Calculated properties

MgZnTe2 (R3m), +0.75% biaxial strain in the (0001) plane by PBEsol on HSE06 bands+SOC → mean mobility of electrons over crystal directions at room temperature 648.4 cm²/Vs, electron mobility μ_n (avg. in strained plane, T = 300 K) 708.0 cm²/Vs, electron mobility μ_e normal to the strain plane at room temperature 529.2 cm²/Vs, Tr(μ_h)/3 at room temperature 58.52 cm²/Vs, in-plane averaged hole mobility μ_h (strained plane, T = 300 K) 51.75 cm²/Vs, 300 K hole mobility in the direction normal to the strained plane 72.06 cm²/Vs
YInS3 (Cm) by HSE06+D3(BJ) → calculated band gap 1.98 eV
NaRhSe2 (P-3m1) by HLE17 → electron effective mass 0.36 m0
Nb3Bi (Pm-3n) by WC → density of states within about 0.2 eV of the Fermi energy 0.486 states/eV per atom
Pb2Fe2OS2F2 (I4/mmm), at 4 GPa by DFT (PBEsol) (remark: doubtful: two programs disagree under PBEsol) → total magnetic moment per atom 0.72 μB per atom
HfV3P2 (I4mm), +0.75% biaxial strain in the (110) plane by PBEsol+DMFT → highest long-lived on-site d-electron moment in the paramagnetic (PM) phase 0.592 Bohr magnetons, max. instantaneous d moment 1.985 Bohr magnetons, m*/m_band 1.337
MgCdZn2S4 (I-42m), +0.75% uniaxial strain along [110] by r2SCAN meta-GGA → total (electronic + ionic) dielectric constant 8.2
Ba2CuAuO4 (P4/mmm), -1% biaxial strain in the (100) plane by DFT (PBEsol) → lowest optical-branch frequency at the BZ center (negative for an imaginary mode) 70.90 cm-1
Ag2LiSb (P63/mmc) by HSE06 hybrid DFT (remark: doubtful) → calculated band gap 0.20 eV
Na4ZnAs2 (R-3m) by DFT (PBEsol) → volume 26.5 Å3/atom
Sr6SiO8 (Fm-3m) by rigid-ion Morse (force field) (remark: without LO-TO splitting) → highest phonon wavenumber at q = 0 (without LO–TO splitting) 636 cm-1
LiLaTe2 (R-3m) by LDA (VWN) → electron effective mass 0.44 m0
ordered AlP0.25As0.75 (P-4m2) by MN12-SX → calculated band gap 2.11 eV
Ag2InAlTe2Se2 (P1) by r2SCAN50 → volume 28.7 Å3/atom
In2AlAs3 (P63mc) by r2SCAN meta-GGA (remark: without LO-TO splitting) → highest phonon wavenumber at q = 0 (without LO–TO splitting) 367 cm-1
Sn3SSe3Te2 (P3m1) by r2SCAN meta-GGA → density of states within about 0.2 eV of the Fermi energy 0.171 states/eV per atom